DFT results

Formula	Case	Functional	Remark	Free energy of reaction (each gas at 1 bar, 25 °C) [eV]	Free energy of reaction (each gas at 1 bar, 400 °C) [eV]	Free energy of reaction (each gas at 1 bar, 900 °C) [eV]
organosilicate glass (SiCOH) with CH3/Si = 1 (Si22C22O33H66 model)	reaction Si-O + NH3 → Si-NH2 + H-O of one molecule with one Si-O bond, at one 1.65 Å bond picked for a low transition state and for a low product, with the attacked Si bonded to 3 O and 1 C, and the leaving O to 2 Si at an angle of 128° to the bond	r2SCAN+rVV10	this method missed its lab check on reaction energies; the glass is a bond-switching model	0.42	1.03	1.78